- SrB2O4 [P63/mcm, No. 193]: HSE06 computed band gap 5.76 eV
- NbVTe2Cl6O2F8 [Cm, No. 8]: HSE06 computed band gap 4.14 eV